Relaxed structures from a DFT study of CH2 adsorbed on Al-terminated D023-ZrAl3(110)

They can include metastable forms and reference structures, such as a clean host or a free molecule. Learned potentials proposed many of the starting structures, and made any amorphous part.

A slab (Al66CH2Zr18), relaxed in rev-vdW-DF2 with the first 48 atoms held:
87
Lattice="12.1265 0 0 -0.2084 12.1247 0 0 0 25" pbc="T T F"
Al 6.063 0 6
Al 0.993 1.01 6
Al 8.05 2.021 6
Al 2.979 3.031 6
Al 10.036 4.042 6
Al 4.966 5.052 6
Al -0.104 6.062 6
Al 6.952 7.073 6
Al 1.882 8.083 6
Al 8.938 9.094 6
Al 3.869 10.104 6
Al 10.925 11.114 6
Al 3.529 0.505 7.417
Zr 10.662 1.439 7.417
Zr 5.437 2.602 7.417
Al 0.444 3.537 7.417
Al 7.502 4.546 7.417
Zr 2.508 5.481 7.417
Zr 9.41 6.644 7.417
Al 4.416 7.579 7.417
Al 11.474 8.588 7.417
Zr 6.481 9.523 7.417
Zr 1.256 10.685 7.417
Al 8.389 11.62 7.417
Al 6.063 0 8.834
Al 0.993 1.01 8.834
Al 8.05 2.021 8.834
Al 2.979 3.031 8.834
Al 10.036 4.042 8.834
Al 4.966 5.052 8.834
Al -0.104 6.062 8.834
Al 6.952 7.073 8.834
Al 1.882 8.083 8.834
Al 8.938 9.094 8.834
Al 3.869 10.104 8.834
Al 10.925 11.114 8.834
Zr 3.451 0.581 10.25
Al 10.584 1.516 10.25
Al 5.515 2.525 10.25
Zr 0.522 3.46 10.25
Zr 7.423 4.623 10.25
Al 2.43 5.558 10.25
Al 9.488 6.567 10.25
Zr 4.495 7.502 10.25
Zr 11.396 8.665 10.25
Al 6.403 9.599 10.25
Al 1.334 10.608 10.25
Zr 8.467 11.543 10.25
Al 8.056 2.014 11.587
Al 10.036 4.042 11.583
Al 12.015 6.069 11.587
Al 1.875 8.09 11.587
Al 3.868 10.104 11.583
Al 5.862 12.118 11.587
Al 1.002 1.019 11.721
Al 2.969 3.021 11.72
Al 4.976 5.063 11.72
Al 6.943 7.064 11.721
Al 8.962 9.118 11.763
Al 10.901 11.09 11.763
Zr 10.662 1.448 13.045
Zr 5.456 2.583 13.049
Zr 2.488 5.501 13.05
Zr 9.409 6.635 13.045
Zr 6.472 9.523 13.045
Zr 1.264 10.686 13.045
Al 11.424 8.638 13.317
Al 8.439 11.571 13.318
Al 3.472 0.57 13.415
Al 0.509 3.483 13.414
Al 7.435 4.602 13.414
Al 4.472 7.515 13.414
Al 8.065 2.022 14.249
Al 10.035 4.042 14.227
Al 12.005 6.063 14.249
Al 1.881 8.1 14.249
Al 3.868 10.105 14.227
Al 5.854 12.109 14.249
Al 1.02 1.039 14.539
Al 2.978 3.03 14.528
Al 4.967 5.054 14.528
Al 6.924 7.045 14.539
Al 8.876 9.031 14.694
Al 10.986 11.178 14.695
C 9.934 10.102 15.989
H 10.581 9.465 16.615
H 9.291 10.733 16.624

A slab (Al66CH2Zr18), relaxed in rev-vdW-DF2 with the first 48 atoms held:
87
Lattice="12.1265 0 0 -0.2084 12.1247 0 0 0 25" pbc="T T F"
Al 6.063 0 6
Al 0.993 1.01 6
Al 8.05 2.021 6
Al 2.979 3.031 6
Al 10.036 4.042 6
Al 4.966 5.052 6
Al -0.104 6.062 6
Al 6.952 7.073 6
Al 1.882 8.083 6
Al 8.938 9.094 6
Al 3.869 10.104 6
Al 10.925 11.114 6
Al 3.529 0.505 7.417
Zr 10.662 1.439 7.417
Zr 5.437 2.602 7.417
Al 0.444 3.537 7.417
Al 7.502 4.546 7.417
Zr 2.508 5.481 7.417
Zr 9.41 6.644 7.417
Al 4.416 7.579 7.417
Al 11.474 8.588 7.417
Zr 6.481 9.523 7.417
Zr 1.256 10.685 7.417
Al 8.389 11.62 7.417
Al 6.063 0 8.834
Al 0.993 1.01 8.834
Al 8.05 2.021 8.834
Al 2.979 3.031 8.834
Al 10.036 4.042 8.834
Al 4.966 5.052 8.834
Al -0.104 6.062 8.834
Al 6.952 7.073 8.834
Al 1.882 8.083 8.834
Al 8.938 9.094 8.834
Al 3.869 10.104 8.834
Al 10.925 11.114 8.834
Zr 3.451 0.581 10.25
Al 10.584 1.516 10.25
Al 5.515 2.525 10.25
Zr 0.522 3.46 10.25
Zr 7.423 4.623 10.25
Al 2.43 5.558 10.25
Al 9.488 6.567 10.25
Zr 4.495 7.502 10.25
Zr 11.396 8.665 10.25
Al 6.403 9.599 10.25
Al 1.334 10.608 10.25
Zr 8.467 11.543 10.25
Al 8.055 2.025 11.634
Al 10.032 4.036 11.634
Al -0.099 6.06 11.582
Al 1.885 8.085 11.582
Al 3.867 10.102 11.582
Al 5.857 12.12 11.582
Al 0.989 1.032 11.725
Al 2.962 3.016 11.72
Al 4.987 5.062 11.715
Al 6.942 7.051 11.715
Al 8.953 9.111 11.72
Al 10.903 11.118 11.725
Zr 5.436 2.585 13.042
Zr 2.525 5.496 13.039
Zr 9.427 6.645 13.042
Zr 6.466 9.505 13.039
Zr 1.26 10.681 13.043
Zr 10.615 1.485 13.123
Al 7.463 4.584 13.345
Al 3.448 0.569 13.405
Al 0.527 3.501 13.387
Al 4.495 7.502 13.436
Al 11.408 8.667 13.405
Al 8.427 11.537 13.387
Al -0.048 6.114 14.231
Al 1.893 8.094 14.231
Al 3.858 10.093 14.231
Al 5.804 12.067 14.231
Al 7.897 1.885 14.331
Al 10.169 4.196 14.331
Al 1.003 1.031 14.535
Al 2.975 3.026 14.536
Al 5.008 5.042 14.545
Al 6.963 7.031 14.545
Al 8.943 9.098 14.536
Al 10.905 11.104 14.535
C 9.453 2.628 15.341
H 10.159 1.934 15.832
H 8.918 3.153 16.157

A slab (Al66CH2Zr18), relaxed in rev-vdW-DF2 with the first 48 atoms held:
87
Lattice="12.1265 0 0 -0.2084 12.1247 0 0 0 25" pbc="T T F"
Al 6.063 0 6
Al 0.993 1.01 6
Al 8.05 2.021 6
Al 2.979 3.031 6
Al 10.036 4.042 6
Al 4.966 5.052 6
Al -0.104 6.062 6
Al 6.952 7.073 6
Al 1.882 8.083 6
Al 8.938 9.094 6
Al 3.869 10.104 6
Al 10.925 11.114 6
Al 3.529 0.505 7.417
Zr 10.662 1.439 7.417
Zr 5.437 2.602 7.417
Al 0.444 3.537 7.417
Al 7.502 4.546 7.417
Zr 2.508 5.481 7.417
Zr 9.41 6.644 7.417
Al 4.416 7.579 7.417
Al 11.474 8.588 7.417
Zr 6.481 9.523 7.417
Zr 1.256 10.685 7.417
Al 8.389 11.62 7.417
Al 6.063 0 8.834
Al 0.993 1.01 8.834
Al 8.05 2.021 8.834
Al 2.979 3.031 8.834
Al 10.036 4.042 8.834
Al 4.966 5.052 8.834
Al -0.104 6.062 8.834
Al 6.952 7.073 8.834
Al 1.882 8.083 8.834
Al 8.938 9.094 8.834
Al 3.869 10.104 8.834
Al 10.925 11.114 8.834
Zr 3.451 0.581 10.25
Al 10.584 1.516 10.25
Al 5.515 2.525 10.25
Zr 0.522 3.46 10.25
Zr 7.423 4.623 10.25
Al 2.43 5.558 10.25
Al 9.488 6.567 10.25
Zr 4.495 7.502 10.25
Zr 11.396 8.665 10.25
Al 6.403 9.599 10.25
Al 1.334 10.608 10.25
Zr 8.467 11.543 10.25
Al 6.066 0.002 11.582
Al 8.048 2.018 11.582
Al 10.039 4.036 11.583
Al -0.099 6.067 11.635
Al 1.878 8.078 11.635
Al 3.874 10.101 11.583
Al 1.008 1.029 11.72
Al 2.958 3.036 11.725
Al 4.961 5.073 11.725
Al 6.934 7.058 11.72
Al 8.96 9.104 11.715
Al 10.915 11.093 11.715
Zr 10.647 1.423 13.039
Zr 5.441 2.598 13.043
Zr 9.408 6.627 13.041
Zr 6.498 9.538 13.039
Zr 1.273 10.687 13.041
Zr 2.462 5.526 13.122
Al 11.435 8.626 13.344
Al 3.463 0.584 13.405
Al 0.48 3.456 13.387
Al 7.421 4.611 13.405
Al 4.499 7.544 13.387
Al 8.468 11.542 13.437
Al 6.074 0.01 14.231
Al 8.039 2.01 14.231
Al 9.985 3.985 14.232
Al 3.924 10.156 14.232
Al 11.87 5.931 14.332
Al 2.011 8.238 14.332
Al 0.997 1.015 14.537
Al 2.958 3.021 14.533
Al 4.976 5.074 14.533
Al 6.947 7.069 14.537
Al 8.982 9.082 14.545
Al 10.937 11.071 14.545
C 1.299 6.67 15.343
H 2.009 5.972 15.822
H 0.771 7.19 16.166
